Simulation summary

DFT (r2SCAN) run on molybdenum in Im-3m, No. 229, N_i–P_Mo defect pair, 108-site supercell, 1.73 Å apart, sharing no host neighbours, N beside 5 Mo finished: change in relaxation volume upon pair formation = -2.4 Å^3, largest shift in position of any host atom = 0.15 Å, q_Bader(N) = -1.74 e, closest N-Mo contact = 2.09 Å, q_Bader(P) = -0.09 e, closest P-Mo contact = 2.46 Å